Within r²SCAN, the (001) surface of Nb2W (I4/mmm) (9.7 Å film) is found to have a work function of 3.85 eV. The P_As defect in CaTaAs2 (R-3m) (on 1 of 14 sublattice sites) was studied in r2SCAN-L (remark: doubtful: it includes the strain energy of another functional's geometry), where its substitution energy equals -0.42 eV. Zn2SeTe (I-42d) was studied in HSE06, where its theoretical smallest direct gap equals 2.131 eV. Measurements on ZnSe0.5Te0.5 (alloy, F-43m) find a band gap of 2.12 eV. LaCeCoNiN (Imma) was studied in SevenNet-l3i5 (machine-learned potential), where its bulk modulus equals 100 GPa. the YGa4 (100) surface (Imma) (6.6 Å thick) was studied in PBEsol (remark: doubtful), where its density of states within about 0.2 eV of the Fermi level equals 0.388 states/eV per atom. Within r²SCAN, the Ni6Zn2C (111) surface (Fm-3m) (4.2 Å thick) is found to have a surface energy of 2.11 J/m². IrCu2In3 (C2/m) was studied in PET-OMat-S (machine-learned potential), where its volume equals 17.2 Å³ per atom. Within r2SCAN+SOC, a neutral Sr interstitial in Sr6Mg2N (Fm-3m) (36-atom cell) is found to have a density of states within about 0.4 eV of the Fermi level of 0.861 states/eV per atom. Within r²SCAN, the Ni_V defect in Ta4VN5 (P-6m2) (on 1 of 4 sublattice sites) is found to have a lattice constant a of 2.923 Å, a lattice constant c of 14.11 Å, a mean distance from the doped site to its 6 nearest neighbours of 2.239 Å and a change in volume per atom of 0.735 %. the BaMg2Ag2Ga2 (11-20) surface (R-3m) (11.3 Å thick) was studied in BLYP (remark: doubtful: it includes the strain energy of another functional's geometry), where its surface energy equals 0.55 J/m². Within HSE06, the Ti3Se4 (010) surface (C2/m) (3.5 Å thick) (remark: doubtful) is found to have a theoretical smallest direct gap of 0.443 eV. the monoclinic RuP4 (010) surface (11.6 Å thick) was studied in PBEsol, where its surface energy equals 1.98 J/m². Within SevenNet-0 (machine-learned potential), YTi2Co2 (I4/mmm) (remark: doubtful: it relaxed to a cell whose proportions differ from the given one's by over 8%) is found to have an energy of formation of -0.34 eV per atom. Within HSE06, the Se_O defect (5-fold site) in Ba2SrWO6 (C2/m) (on 1 of 24 sublattice sites) is found to have a theoretical widest gap near the Fermi level of 3.663 eV and a theoretical gap between filled and empty levels of 3.663 eV. The Zr_Sc defect in Lu2ScAlO6 (R3) (on 1 of 4 sublattice sites) was studied in r²SCAN, where its substitution energy equals 1.80 eV. The neutral Li_i defect in Rb3As2 (C2/c) (supercell of 30 atoms, under arsenic-rich conditions) was studied in PBEsol, where its defect formation energy equals -0.16 eV. Within PBEsol, Co5Cu3 (Fmm2) is found to have a density of states within about 0.4 eV of the Fermi level of 1.048 states/eV per atom, a spin polarisation near the Fermi level of -65.19 % and a largest spin moment on one atom of 1.624 μB. Within HISS, the Cl_O defect (site 1 of 3) in La4Ni3O8 (Fmmm) (on 1 of 16 sublattice sites) is found to have a largest spin moment on one atom of 0.911 μB. Within LDA, Ge substituting for Sb (5-fold site) in CuTi2Sb3 (P-4m2) (1 in 12) (remark: doubtful: it includes the strain energy of another functional's geometry) is found to have a substitution energy of 0.59 eV. A neutral Sn vacancy in Ca2SnGeSe4 (P2/m) (32-atom cell) was studied in BEEF-vdW, where its theoretical widest gap near the Fermi level equals 1.387 eV and its theoretical gap between filled and empty levels equals 0.123 eV. The (010) surface of BaZn2Al5 (Immm) (11.0 Å film) was studied in PET-OMAD-S (machine-learned potential), where its surface energy equals 0.81 J/m². the ScSbTe (010) surface (Pnma) (4.0 Å thick) was studied in r²SCAN, where its surface energy equals 0.53 J/m². The (001) surface of wolframite-type FeVO4 (P2/c) (7.1 Å film) was studied in HISS (remark: not the ground state), where its largest spin moment on one atom equals 4.156 μB. The Sb_Ti defect in B11 TiAg (P4/nmm) (on 1 of 16 sublattice sites) was studied in PBEsol, where its substitution energy equals -0.32 eV.